Simulation summary

r2SCAN run on ThAsS (P4/nmm), (101) surface, 3.6 Å film finished: mean distance to the nearest neighbour = 2.710 Å, distance between the film's outermost nuclei = 2.809 Å, shortest distance between two atoms = 2.533 Å
r2SCAN run on VPd₅ (Cmmm), (010) facet, 11.4 Å thin film finished: mean distance to the nearest neighbour = 2.682 Å, distance between the film's outermost nuclei = 9.550 Å, shortest distance between two atoms = 2.660 Å